Task: estimate the r2SCAN meta-GGA result for an N vacancy with added 2 H near the interface of pseudomorphic Al0.25Ga0.75N on GaN(0001) (1.6 Å into the GaN from its (0001) gallium-face interface with Al0.25Ga0.75N (interface 1)) (remark: one site in one model; not checked against measurements).
Answer: binding energy (positive if bound) relative to 2 separate atoms of interstitial H 5.3 Å into the GaN (Fermi level at mid-gap of GaN) 1.91 eV and binding energy (positive if bound) relative to 2 separate atoms of interstitial H 5.3 Å into the GaN (Fermi level at the CBM of GaN) 3.85 eV